{"formula": "Ta4C3P", "sg": "R-3m", "xc": "PET-OMat-S (machine-learned potential)", "lowest q = 0 optical phonon frequency ν_opt (minus sign if imaginary) [cm-1]": 68.57}
{"formula": "CSe2", "sg": "P42/mnm, tetragonal", "case": "under 4.5 GPa", "xc": "r2SCAN+rVV10", "lowest q = 0 optical phonon frequency ν_opt (minus sign if imaginary) [cm-1]": 62.15}
{"formula": "gold germanide Au7Ge", "sg": "Fm-3m, cubic", "xc": "PET-OMAD-S (machine-learned potential)", "lowest q = 0 optical phonon frequency ν_opt (minus sign if imaginary) [cm-1]": -28.51}
{"formula": "scandium titanium selenide Sc4TiSe3", "sg": "Cmmm, orthorhombic", "xc": "DFT-PBEsol", "remark": "not the ground state", "lowest q = 0 optical phonon frequency ν_opt (minus sign if imaginary) [cm-1]": -70.05}
{"formula": "WCoSi", "sg": "F-43m", "xc": "DFT-PBEsol", "lowest q = 0 optical phonon frequency ν_opt (minus sign if imaginary) [cm-1]": 251.3}
{"formula": "Ga2BiSbO8", "sg": "Immm, orthorhombic", "xc": "MACE-MPA-0 (machine-learned potential)", "lowest q = 0 optical phonon frequency ν_opt (minus sign if imaginary) [cm-1]": 78.45}
{"formula": "Ni2CuSn intermetallic", "sg": "F-43m, cubic", "xc": "PET-OMat-S (machine-learned potential)", "lowest q = 0 optical phonon frequency ν_opt (minus sign if imaginary) [cm-1]": 152.2}
{"formula": "Na2TlPSe4", "sg": "I-42m", "xc": "SevenNet-l3i5 (machine-learned potential)", "lowest q = 0 optical phonon frequency ν_opt (minus sign if imaginary) [cm-1]": 24.39}
{"formula": "BaAt2", "sg": "P-3m1, trigonal", "xc": "PET-MAD-S 1.6+D3(BJ) (machine-learned potential)", "lowest q = 0 optical phonon frequency ν_opt (minus sign if imaginary) [cm-1]": 43.60}
{"formula": "Sc4AlSeS2", "sg": "P2/m", "xc": "DFT-PBEsol", "lowest q = 0 optical phonon frequency ν_opt (minus sign if imaginary) [cm-1]": 107.5}
{"formula": "Pd2BiSbAs2", "sg": "P21, monoclinic", "xc": "PET-OMat-S (machine-learned potential)", "lowest q = 0 optical phonon frequency ν_opt (minus sign if imaginary) [cm-1]": 51.06}
{"formula": "Ag6Cu intermetallic", "sg": "C2/m, monoclinic", "xc": "EAM (force field)", "lowest q = 0 optical phonon frequency ν_opt (minus sign if imaginary) [cm-1]": 60.04}
{"formula": "SrN6", "sg": "P21/m", "xc": "DFT-PBEsol", "lowest q = 0 optical phonon frequency ν_opt (minus sign if imaginary) [cm-1]": 60.66, "ε_∞ (isotropic average)": 3.138, "n_avg (long-wavelength limit, mean over directions)": 1.772}
{"formula": "Rh2CoPb intermetallic", "sg": "I4/mmm, tetragonal", "xc": "DFT (LDA)", "lowest q = 0 optical phonon frequency ν_opt (minus sign if imaginary) [cm-1]": 135.4}
{"formula": "Sc2PSe", "sg": "Pmmn, orthorhombic", "xc": "hybrid DFT (HSE06)", "lowest q = 0 optical phonon frequency ν_opt (minus sign if imaginary) [cm-1]": 102.8}
{"formula": "lithium yttrium scandium telluride Li4YSc3Te8", "sg": "C2/m, monoclinic", "xc": "PET-OMat-S (machine-learned potential)", "lowest q = 0 optical phonon frequency ν_opt (minus sign if imaginary) [cm-1]": 50.21}
{"formula": "ordered GeSe0.25Te0.75", "sg": "Pm, monoclinic", "xc": "DFT-PBEsol", "lowest q = 0 optical phonon frequency ν_opt (minus sign if imaginary) [cm-1]": 51.50}
{"formula": "RhAu4 intermetallic", "sg": "Immm, orthorhombic", "xc": "DFT-PBEsol", "lowest q = 0 optical phonon frequency ν_opt (minus sign if imaginary) [cm-1]": 54.78}
{"formula": "Ga3Al2P2Sb3", "sg": "I-4m2, tetragonal", "xc": "DFT-PBEsol", "lowest q = 0 optical phonon frequency ν_opt (minus sign if imaginary) [cm-1]": 46.14}
{"formula": "Li3MgO", "sg": "Pm-3m", "xc": "MACE-MPA-0 (machine-learned potential)", "lowest q = 0 optical phonon frequency ν_opt (minus sign if imaginary) [cm-1]": 117.5}
{"formula": "zirconium titanium cobalt silicide ZrTi3Co2Si2", "sg": "Pm, monoclinic", "xc": "PET-OMat-S (machine-learned potential)", "lowest q = 0 optical phonon frequency ν_opt (minus sign if imaginary) [cm-1]": 112.7}
{"formula": "Ba2MgSe2F2", "sg": "P-4m2, tetragonal", "xc": "DFT-PBEsol", "lowest q = 0 optical phonon frequency ν_opt (minus sign if imaginary) [cm-1]": 72.46, "ε_∞ (isotropic average)": 4.426, "n_avg (long-wavelength limit, mean over directions)": 2.104, "refractive index difference n_e − n_o": -0.138}
{"formula": "H5NCl2", "sg": "Imm2, orthorhombic", "xc": "DFT (LDA)", "lowest q = 0 optical phonon frequency ν_opt (minus sign if imaginary) [cm-1]": 92.92}
{"formula": "NbIrCo intermetallic", "sg": "P63/mmc, hexagonal", "xc": "HSE12", "lowest q = 0 optical phonon frequency ν_opt (minus sign if imaginary) [cm-1]": 114.0}
{"formula": "C4H6O", "sg": "C2/c, monoclinic", "xc": "r2SCAN+D3(BJ)", "lowest q = 0 optical phonon frequency ν_opt (minus sign if imaginary) [cm-1]": 47.26}
{"formula": "AuHSe", "sg": "P-1, triclinic", "xc": "rev-vdW-DF2", "lowest q = 0 optical phonon frequency ν_opt (minus sign if imaginary) [cm-1]": 82.27}
{"formula": "indium aluminum antimonide InAl2Sb3", "sg": "Imm2, orthorhombic", "case": "under +1.5% shear between [010] and [100]", "xc": "DFT-PBEsol", "lowest q = 0 optical phonon frequency ν_opt (minus sign if imaginary) [cm-1]": 48.28}
{"formula": "Zr6RuGa2 intermetallic", "sg": "P-62m, hexagonal", "xc": "HSEsol", "lowest q = 0 optical phonon frequency ν_opt (minus sign if imaginary) [cm-1]": 103.3}
{"formula": "CdHgSeTe", "sg": "P4/nmm, tetragonal", "xc": "PET-MAD-S 1.6 (machine-learned potential)", "lowest q = 0 optical phonon frequency ν_opt (minus sign if imaginary) [cm-1]": 24.92}
{"formula": "thallium copper titanium selenide Tl2Cu2TiSe4", "sg": "C2/m, monoclinic", "xc": "SevenNet-0 (machine-learned potential)", "lowest q = 0 optical phonon frequency ν_opt (minus sign if imaginary) [cm-1]": -91.91}
{"formula": "Y2AsBi", "sg": "P4/mmm, tetragonal", "xc": "SevenNet-0 (machine-learned potential)", "lowest q = 0 optical phonon frequency ν_opt (minus sign if imaginary) [cm-1]": 42.96}
{"formula": "Co3AgCu2Au2 intermetallic", "sg": "R3m, rhombohedral", "xc": "EAM (force field)", "lowest q = 0 optical phonon frequency ν_opt (minus sign if imaginary) [cm-1]": 62.92}